Computed values

aluminum orthoniobate (AlNbO4) [Cmcm]; r²SCAN; average volume per atom: 11.7 A^3/atom